| Formula | System | Functional | Remark | Result |
|---|---|---|---|---|
| isolated slab with 5 metal-atom layers built from bulk antipolar Pbca ZrO2 in the (211) orientation | Miller indices referred to a 10.1 × 5.3 × 5.1 Å cell, under -3% biaxial strain, clean surfaces | r2SCAN+rVV10 | not checked against measurements | mean Bader charge of the cations in cation layer 1, counted inward from the surface and averaged over the two faces 2.64 e; mean Bader charge of the cations in cation layer 2, counted inward from the surface and averaged over the two faces 2.67 e; mean Bader charge of the cations in cation layer 3, counted inward from the surface and averaged over the two faces 2.67 e |
| free-standing wurtzite (P6_3mc) GaN(0001) slab with 6 cation layers | 2×2 slab model with a 35 Å² cross section, Cl⁻/H⁺ added to the positive/negative side, 4 per side | r2SCAN+rVV10 | not checked against measurements; the relaxation didn't fully converge | average net cation charge from Bader analysis in cation layer 1, counted from the face with positive bound charge 1.62 e; average net cation charge from Bader analysis in cation layer 2, counted from the face with positive bound charge 1.62 e; average net cation charge from Bader analysis in cation layer 3, counted from the face with positive bound charge 1.62 e; average net cation charge from Bader analysis in cation layer 4, counted from the face with positive bound charge 1.62 e; average net cation charge from Bader analysis in cation layer 5, counted from the face with positive bound charge 1.61 e; average net cation charge from Bader analysis in cation layer 6, counted from the face with positive bound charge 1.62 e |